At the hybrid DFT (HSE06) level, Ca1 Pt2 Sc1 Ti1 (#119) shows a calculated band gap of 0.00 eV.